Computed values

[transition-state theory on r2SCAN+rVV10] β-phase Si3N4 (0001) facet with areal densities [Cl] = 6.0 nm⁻² and [NH] = 6.0 nm⁻², RuO4 adsorbed, A = 1.50 nm² per cell (remark: not checked against measurements): log10 of the rate constant of molecular desorption in s⁻¹ (150 °C) = 12.9
[transition-state theory on ωB97M-V//r2SCAN+rVV10] amorphous HfO2 at 6.7 OH·nm⁻² bearing the O-Ru(EtCp)* species left when Ru(EtCp)(dmpd) reacts with O-H* and loses its dmpd ligand as Hdmpd, reaction Ru(EtCp)* + H2 → RuH* + EtCpH, 1.19 nm² slab cell, gas phase at 10 Pa (remark: not checked against measurements; from a constrained structure, not a true saddle; one patch of a glass that a learned potential made; the reference surface relaxed to a lower form; with estimated vibrations): Arrhenius activation energy of the reaction from the adsorbed state (250 °C) = 0.82 eV, log10 of the rate constant of the reaction from the adsorbed state in s⁻¹ (250 °C) = 5.0, log10 of the reaction probability per collision (250 °C) = -27.1
[transition-state theory on optB88-vdW//r2SCAN+rVV10] W (110), bare, reaction Mo(cht)(CO)3 → Mo(cht)(CO)2* + CO* (Mo(cht)(CO)3 = tricarbonyl(cycloheptatriene)molybdenum) at a full inhibitor layer of butanal (bound by butanal → C4H7O* + ½ H2; 4.0 per nm²), 1.48 nm² slab cell, gas phase at 10 Pa (remark: not checked against measurements; from a constrained structure, not a true saddle; the inhibitors move aside, over an unknown barrier; the product can fall back, so it assumes a further step that takes 1 s; with estimated vibrations): log10 of the net rate per site in s⁻¹, ignoring competing reactions (150 °C) = -16.8, log10 of the net rate per site in s⁻¹, ignoring competing reactions (250 °C) = -14.4, log10 of the net rate per site in s⁻¹, ignoring competing reactions (350 °C) = -13.6
[rev-vdW-DF2//r2SCAN+rVV10] bare TiN(100), reaction Ru(tmm)(CO)3 → Ru(tmm)(CO)2* + CO* (Ru(tmm)(CO)3 = tricarbonyl(trimethylenemethane)ruthenium) at a full inhibitor layer of 1,2-ethanedithiol (bound by ethanedithiol → C2H5S2* + ½ H2; 3.4 per nm²), less one molecule per cell,, 1.78 nm² cell (remark: not checked against measurements; other bonds change too; the reference layer relaxed to a lower form): reaction energy (from the separated reactants to the adsorbed products) = 0.52 eV
[transition-state theory on optB88-vdW//r2SCAN+rVV10] amorphous MoO3 with 4.1 OH per nm² (a model of molybdenum's native oxide), reaction Ru(tmm)(CO)3 → Ru(tmm)(CO)2* + CO (Ru(tmm)(CO)3 = tricarbonyl(trimethylenemethane)ruthenium) at a full inhibitor layer of acetic acid (bound by AcOH + OH* → C2H3O2* + H2O; 4.1 per nm²), 1.46 nm² cell, gas at 10 Pa (remark: not checked against measurements; from a constrained structure, not a true saddle; one patch of a glass that a learned potential made; the reference layer relaxed to a lower form; with estimated vibrations): log10 of the reaction probability per collision (250 °C) = -13.6
[r2SCAN+rVV10] Rh (111), bare, reaction Hf(NMe2)4 → C8H23HfN4* + H* (by C-H scission; Hf(NMe2)4 = tetrakis(dimethylamido)hafnium), A = 0.99 nm² per cell (remark: not checked against measurements; r2SCAN+rVV10's magnetism here may be an artefact): reaction energy (from the separated reactants to the adsorbed products) = -4.44 eV
[transition-state theory on ωB97M-V//r2SCAN+rVV10] a-SiO2 (4.1 OH/nm²), hydridodimethylaluminium adsorbed, A = 1.45 nm² per cell (remark: not checked against measurements; one patch of a glass that a learned potential made; the slab has a lower form): Arrhenius activation energy of molecular desorption (250 °C) = 1.17 eV, log10 of the rate constant of molecular desorption in s⁻¹ (150 °C) = 4.2, log10 of the rate constant of molecular desorption in s⁻¹ (250 °C) = 6.9, log10 of the rate constant of molecular desorption in s⁻¹ (350 °C) = 8.7, log10 of the rate constant of molecular desorption in s⁻¹ (450 °C) = 10.0
[transition-state theory on r2SCAN+rVV10] Cu (111), bare, reaction [C3H7O]* + Hf(NMe2)4 → NMe2* + [C3H7O]Hf(NMe2)3 (Hf(NMe2)4 = tetrakis(dimethylamido)hafnium) at a full inhibitor layer of isopropanol (bound by iPrOH → C3H7O* + ½ H2; 3.4 per nm²), 1.48 nm² slab cell, gas phase at 10 Pa (remark: not checked against measurements; from a constrained structure, not a true saddle; with estimated vibrations): log10 of the net rate per site in s⁻¹, ignoring competing reactions (150 °C) = -8.6, log10 of the net rate per site in s⁻¹, ignoring competing reactions (250 °C) = -8.0, log10 of the net rate per site in s⁻¹, ignoring competing reactions (350 °C) = -7.6
[transition-state theory on r2SCAN+rVV10] wurtzite CoO(0001) with 5.7 bridging OH per nm² (a model of native cobalt oxide), reaction C4H12NOSi* + H2 → C4H13NOSi + H* at a full inhibitor layer of bis(dimethylamino)dimethylsilane (bound by SiMe2(NMe2)2 + H* → SiC4H12N* + C2H7N; 2.8 per nm²), 1.40 nm² slab cell, gas phase at 10 Pa (remark: this method missed its lab check on layers' densities and losses): Arrhenius activation energy of the reaction from the adsorbed state (250 °C) = 0.73 eV, log10 of the prefactor of the reaction from the adsorbed state in s⁻¹ (250 °C) = 9.4, log10 of the rate constant of the reaction from the adsorbed state in s⁻¹ (250 °C) = 2.4, log10 of the reverse rate constant in s⁻¹ (250 °C) = 12.9, Arrhenius activation energy of desorption of the gaseous product (250 °C) = 0.97 eV, log10 of the prefactor of desorption of the gaseous product in s⁻¹ (250 °C) = 20.0
[transition-state theory on optB88-vdW//r2SCAN+rVV10] F-terminated amorphous Al2O3 (7.2 F nm⁻²), reaction F* + HfCl4 → Cl* + HfFCl3 at a full inhibitor layer of aniline (bound by aniline → aniline*; 0.9 per nm²), 1.11 nm² slab cell, gas phase at 10 Pa (remark: not checked against measurements; one patch of a glass that a learned potential made; the slab has a lower form; with estimated vibrations): Arrhenius activation energy of the reaction from the adsorbed state (250 °C) = 0.29 eV, log10 of the rate constant of the reaction from the adsorbed state in s⁻¹ (250 °C) = 10.3, log10 of the reaction probability per collision (250 °C) = -0.1
[transition-state theory on r2SCAN+rVV10] bare NiAl(110) surface, reaction HfCp(NMe2)3 → Hf(C5H5)(NMe2)2* + NMe2* (HfCp(NMe2)3 = (cyclopentadienyl)tris(dimethylamido)hafnium), 0.92 nm² slab cell, gas phase at 10 Pa (remark: this method missed its lab check on sticking probabilities; crowded by its periodic images; the product can fall back, so it assumes a further step that takes 1 s; the saddle may be that of another motion): log10 of the net rate per site in s⁻¹, ignoring competing reactions (150 °C) = -6.0, log10 of the net rate per site in s⁻¹, ignoring competing reactions (250 °C) = -8.5, log10 of the net rate per site in s⁻¹, ignoring competing reactions (350 °C) = -10.1, log10 of the net rate per site in s⁻¹, ignoring competing reactions (450 °C) = -11.3
[r2SCAN+rVV10] bare Ru(0001), tricarbonyl(trimethylenemethane)ruthenium adsorbed on a full inhibitor layer of 1-octanethiol (bound by OctSH → C8H17S* + ½ H2; 5.7 per nm²), 1.57 nm² cell (remark: not checked against measurements): molecular adsorption energy (negative if bound) = -0.32 eV
[r2SCAN+rVV10] bare Co(0001), reaction [C4H9O3P]H* + Ru(EtCp)2 → [C4H9O3P]Ru(EtCp)* + EtCpH (Ru(EtCp)2 = bis(ethylcyclopentadienyl)ruthenium) at a full inhibitor layer of butylphosphonic acid (bound by BuPO3H2 → PC4H10O3* + ½ H2; 5.4 per nm²), 1.47 nm² cell (remark: not checked against measurements; from a constrained structure, not a true saddle): transition-state energy (relative to the separated reactants) = 7.19 eV, activation barrier (from the adsorbed state) = 7.68 eV
[r2SCAN+rVV10] Mo (110), bare, reaction Mo(MeCp)(CO)2(NO) → O* + C8H7MoNO2* (Mo(MeCp)(CO)2(NO) = dicarbonyl(methylcyclopentadienyl)(nitrosyl)molybdenum) at a full inhibitor layer of aniline (bound by aniline → C6H6N* + ½ H2; 2.6 per nm²), A = 1.54 nm² per cell (remark: not checked against measurements; other bonds change too; the inhibitors move aside, over an unknown barrier): transition-state energy (relative to the separated reactants) = -0.42 eV, activation barrier (from the adsorbed state) = 0.33 eV, shift of the transition-state energy by the inhibitor (inhibited less uninhibited surface, each at its best site) = 6.36 eV
[transition-state theory on rev-vdW-DF2//r2SCAN+rVV10] amorphous WO3 with 4.1 OH per nm² (a model of tungsten's native oxide), carrying the product of O-H* + Ru(EtCp)(NC4H4) → O-Ru(EtCp)* + pyrrole, reaction Ru(EtCp)* + H2 → RuH* + EtCpH, 1.46 nm² slab cell, gas phase at 10 Pa (remark: not checked against measurements; a lower path may exist; one patch of a glass that a learned potential made; the reference surface relaxed to a lower form; with estimated vibrations): log10 of the reverse rate constant in s⁻¹ (250 °C) = 7.6
[optB88-vdW//r2SCAN+rVV10] amorphous RuO2 film on Ru(0001) bearing 3.8 OH/nm² (model of the native oxide on Ru), reaction RuCp2 → Ru(C5H5)* + C5H5* (RuCp2 = bis(cyclopentadienyl)ruthenium), A = 1.57 nm² per cell (remark: not checked against measurements; its electronic state is in doubt; one patch of a glass that a learned potential made): reaction energy (from the separated reactants to the adsorbed products, with the surface annealed) = -0.70 eV